Computed values

* CdBeTe₂ in Pna2₁: a fit to the RPA's screening (on r²SCAN's bands) inverse range of the dielectric screening 1.18 Å⁻¹
* Al₃₂Sb₁₆P₁₅N in I4̄: a fit to the RPA's screening (on r²SCAN's bands) inverse range of the dielectric screening 1.17 Å⁻¹
* AgMg₂AlS₄ in Pmn2₁: a fit to the RPA's screening (on r²SCAN's bands) inverse range of the dielectric screening 1.23 Å⁻¹
* AgCd2AlTe4 in I-42m: a fit to the RPA's screening (on r²SCAN's bands) inverse range of the dielectric screening 1.14 Å⁻¹
* caesium trivanadate (CsV₃O₈) in P2₁/m: a fit to the RPA's screening (on r²SCAN's bands) inverse range of the dielectric screening 1.32 Å⁻¹
* CuAl₅Se₈ in F4̄3m: a fit to the RPA's screening (on r²SCAN's bands) inverse range of the dielectric screening 1.24 Å⁻¹
* RbSb2Se4 in P-1: a fit to the RPA's screening (on r²SCAN's bands) inverse range of the dielectric screening 1.16 Å⁻¹
* yttrium hafnate pyrochlore: a fit to the RPA's screening (on r²SCAN's bands) inverse range of the dielectric screening 1.44 Å⁻¹
* Mg₃Se₂S in Cc: a fit to the RPA's screening (on r²SCAN's bands) inverse range of the dielectric screening 1.16 Å⁻¹
* Al2SbAs in I-42d: a fit to the RPA's screening (on r²SCAN's bands) inverse range of the dielectric screening 1.15 Å⁻¹
* PbZn₂₆O₂₇ in F4̄3m: a fit to the RPA's screening (on r²SCAN's bands) inverse range of the dielectric screening 1.34 Å⁻¹
* HgIn2S4 in Fd-3m: a fit to the RPA's screening (on r²SCAN's bands) inverse range of the dielectric screening 1.25 Å⁻¹
* SrI2-type calcium dichloride: a fit to the RPA's screening (on r²SCAN's bands) inverse range of the dielectric screening 1.30 Å⁻¹
* LiGaSe2 in I-42d: a fit to the RPA's screening (on r²SCAN's bands) inverse range of the dielectric screening 1.17 Å⁻¹
* Mg2ZrO4 in Imma: a fit to the RPA's screening (on r²SCAN's bands) inverse range of the dielectric screening 1.39 Å⁻¹
* ordered Hg₀.₂₅Cd₀.₇₅Se in P4̄3m: a fit to the RPA's screening (on r²SCAN's bands) inverse range of the dielectric screening 1.15 Å⁻¹
* orthorhombic distrontium silicide: a fit to the RPA's screening (on r²SCAN's bands) inverse range of the dielectric screening 1.13 Å⁻¹
* SrZn₄O₅ in P3m1: a fit to the RPA's screening (on r²SCAN's bands) inverse range of the dielectric screening 1.34 Å⁻¹
* HgAu₂SiTeS₃ in Cm: a fit to the RPA's screening (on r²SCAN's bands) inverse range of the dielectric screening 1.24 Å⁻¹
* MgBeSn₂P₄ in I4̄: a fit to the RPA's screening (on r²SCAN's bands) inverse range of the dielectric screening 1.20 Å⁻¹
* Ca₄Ta₂O₉ in P3̄c1: a fit to the RPA's screening (on r²SCAN's bands) inverse range of the dielectric screening 1.41 Å⁻¹
* CNS2F5 in P-1: a fit to the RPA's screening (on r²SCAN's bands) inverse range of the dielectric screening 1.35 Å⁻¹
* MgZn2Se3 in Cc: a fit to the RPA's screening (on r²SCAN's bands) inverse range of the dielectric screening 1.19 Å⁻¹
* KAlTe₂ in C2/c: a fit to the RPA's screening (on r²SCAN's bands) inverse range of the dielectric screening 1.11 Å⁻¹
* AgZnGaTe₃ in I4̄2d: a fit to the RPA's screening (on r²SCAN's bands) inverse range of the dielectric screening 1.15 Å⁻¹
* Mg2Ge3O8 in C2/m: a fit to the RPA's screening (on r²SCAN's bands) inverse range of the dielectric screening 1.47 Å⁻¹
* ZnAlBS4 in I-4: a fit to the RPA's screening (on r²SCAN's bands) inverse range of the dielectric screening 1.29 Å⁻¹
* wurtzite-derived Zn₂PN₃: a fit to the RPA's screening (on r²SCAN's bands) inverse range of the dielectric screening 1.47 Å⁻¹
* monoclinic tricadmium tellurate: a fit to the RPA's screening (on r²SCAN's bands) inverse range of the dielectric screening 1.43 Å⁻¹
* ordered Mg₀.₅Hg₀.₅S in P4̄m2: a fit to the RPA's screening (on r²SCAN's bands) inverse range of the dielectric screening 1.20 Å⁻¹
* ordered Cd₀.₂Zn₀.₈O in I4̄m2: a fit to the RPA's screening (on r²SCAN's bands) inverse range of the dielectric screening 1.35 Å⁻¹
* tetragonal silicon(IV) sulfide in I4̄2d: a fit to the RPA's screening (on r²SCAN's bands) inverse range of the dielectric screening 1.22 Å⁻¹